Computed values

hybrid DFT (HSE06) gives Zn2SeTe (R3m) (R3m order with 25% unlike pairs) a lattice constant a of 4.191 Å, a lattice constant c of 41.01 Å, a density of 5.388 g/cm³ and a mean distance to the nearest neighbour of 2.529 Å. DFT-LDA gives YBi (yttrium bismuthide) (Pm-3m) (remark: doubtful) a mean Fermi velocity of 3.443 10⁵ m/s. hybrid DFT (HSE06) gives ordered GaP0.5As0.5 (P-3m1) (keeping the Al2PAs lattice) a density of states within about 0.4 eV of the Fermi level of 0.240 states/eV per atom. hybrid DFT (HSE06) gives K2SI3Br3 (Fmm2) a volume of 35.9 Å³/atom. DFT-LDA predicts that CrB (Cmcm) has a density of states within about 0.2 eV of the Fermi level of 0.678 states/eV per atom and a mean Fermi velocity of 3.379 10⁵ m/s. PET-OMat-S (machine-learned potential) predicts that ordered In0.5Ga0.5Se (Fd-3m) has a shear modulus (Hill average) of 20.20 GPa, a Young's modulus (Hill average) of 51.66 GPa, a highest zone-centre vibration of the computed cell of 151.8 cm⁻¹, an energy relative to the P4/mmm order of -23.68 meV/atom, a Poisson's ratio (Hill average) of 0.278 and a longitudinal speed of sound in a polycrystal of 3.349 km/s. PET-OMat-S (machine-learned potential) predicts that Mo4Ta3 (R3m) has a volume of 16.7 Å³/atom. PET-OMat-S (machine-learned potential) predicts that Sn2Ga4Ca3 (C2/m) has a lowest optical phonon at the zone centre (negative if imaginary) of 43.44 cm⁻¹.